{"formula": "TaNbAl6", "sg": "C2/m", "case": "(010) surface, 9.6 Å film", "xc": "rev-vdW-DF2", "density of electronic states g(E) within roughly 0.2 eV on either side of the Fermi level [states/eV per atom]": 0.447}
{"formula": "Mo2N(10-11) surface", "sg": "R-3m", "case": "film 4.9 angstroms in thickness", "xc": "DFT-LDA", "density of electronic states g(E) within roughly 0.2 eV on either side of the Fermi level [states/eV per atom]": 0.690}
{"formula": "Zr3Ti2VC6(010) surface", "sg": "C2/m", "case": "film 4.8 angstroms in thickness", "xc": "GGA-PBE", "density of electronic states g(E) within roughly 0.2 eV on either side of the Fermi level [states/eV per atom]": 0.563}
{"formula": "LiIr3(100) surface", "sg": "Imm2", "case": "film 5.3 angstroms in thickness", "xc": "GGA-PBEsol", "density of electronic states g(E) within roughly 0.2 eV on either side of the Fermi level [states/eV per atom]": 0.980}
{"formula": "Pt2Mo-type MoNi2(110) surface", "sg": "Immm", "case": "film 6.3 angstroms in thickness", "xc": "GGA-PBEsol", "density of electronic states g(E) within roughly 0.2 eV on either side of the Fermi level [states/eV per atom]": 0.870}
{"formula": "TaWN2", "sg": "P3m1", "xc": "r²SCAN", "density of electronic states g(E) within roughly 0.2 eV on either side of the Fermi level [states/eV per atom]": 0.741, "average Fermi velocity [10⁵ m/s]": 2.751}
{"formula": "CrFe2(10-10) surface", "sg": "P-3m1", "case": "film 3.4 angstroms in thickness", "xc": "GGA-PBEsol", "remark": "doubtful", "density of electronic states g(E) within roughly 0.2 eV on either side of the Fermi level [states/eV per atom]": 1.397, "spin polarization near the Fermi level [%]": 7.69, "largest atomic spin magnetic moment [Bohr magnetons]": 2.280}
{"formula": "CoCu", "sg": "P-6m2", "case": "(11-20) surface, 3.7 Å film", "xc": "GGA-PBE", "density of electronic states g(E) within roughly 0.2 eV on either side of the Fermi level [states/eV per atom]": 0.981, "spin polarization near the Fermi level [%]": -66.89, "largest atomic spin magnetic moment [Bohr magnetons]": 1.924}
{"formula": "LuLaTe6", "sg": "Amm2", "case": "two-dimensional structure, 1 ML", "xc": "PBE+D3(BJ)", "density of electronic states g(E) within roughly 0.2 eV on either side of the Fermi level [states/eV per atom]": 0.235}
{"formula": "In3Sn(010) surface", "sg": "Cm", "case": "film 8.3 angstroms in thickness", "xc": "r²SCAN+D3(BJ)+SOC", "density of electronic states g(E) within roughly 0.2 eV on either side of the Fermi level [states/eV per atom]": 0.223}
{"formula": "Fe5Ni2", "sg": "C2/m", "xc": "r²SCAN", "density of electronic states g(E) within roughly 0.2 eV on either side of the Fermi level [states/eV per atom]": 0.743, "spin polarization near the Fermi level [%]": -65.13, "largest atomic spin magnetic moment [Bohr magnetons]": 2.762}
{"formula": "L21 TiFe2Sn(110) surface", "case": "film 4.2 angstroms in thickness", "xc": "r²SCAN", "remark": "doubtful", "density of electronic states g(E) within roughly 0.2 eV on either side of the Fermi level [states/eV per atom]": 1.315}